Calculated properties

With r2SCAN meta-GGA, we obtain for CO₆SiSr₂ [P2₁, No. 4] a heat of formation of -2.82 eV atom⁻¹.
Calculations on FeRh₃ [I4/mmm, No. 139] with r2SCAN meta-GGA yield a heat of formation of -0.10 eV atom⁻¹.
Calculations on F₃Ni [R-3, No. 148] with r2SCAN meta-GGA yield a heat of formation of -1.95 eV atom⁻¹.
Calculations on F₆KRb₂U [P2₁/c, No. 14] with r2SCAN meta-GGA yield a heat of formation of -3.33 eV atom⁻¹.
With DFT (PBE), we obtain for B₂Os₅SiTa₂ [P4/mbm, No. 127] a heat of formation of -0.47 eV atom⁻¹.
Calculations on ErLi₂Te₄Y [R-3m, No. 166] with rev-vdW-DF2 yield a heat of formation of -1.32 eV atom⁻¹.
Calculations on KO₈S₂Ti [C2/m, No. 12] with r2SCAN+U yield a heat of formation of -2.13 eV atom⁻¹.
With r2SCAN+U, we obtain for F₅K₂Mn [P4/mmm, No. 123] a heat of formation of -2.98 eV atom⁻¹.